Computed values

compound; space group; method; result; measured
Y2NAs; P3m1; DFT (PBEsol); ΔE_f -1.13 eV per atom; -
cubic Li3Bi; -; CHGNet 0.3.0 (machine-learned potential); lowest zone-center optical phonon frequency (negative if imaginary) 135.0 1/cm; -
InS; I4/mcm; DFT (PBEsol); "ρ_calc 5.049 g/cc; mean nearest-neighbour distance 2.686 Å; lattice parameter a 7.685 Å; lattice parameter c 6.544 Å; average S-site bond length (2 nearest neighbors) 2.491 Å"; InS (orthorhombic, Pnnm): density 5.2 g/cm³ (298 K)
ReCoNiAl; P4mm, No. 99; SevenNet-l3i5 (machine-learned potential); cell volume per atom 12.4 Å^3/atom; -